Computed values

* excess K atom in borophosphosilicate glass with B/Si = 3/14 and P/Si = 2/14, Fermi level in the centre of the gap: r²SCAN+rVV10 on r²SCAN geometries (remark: not checked against measurements; the glass is a bond-switching model) ground-state charge state 1 e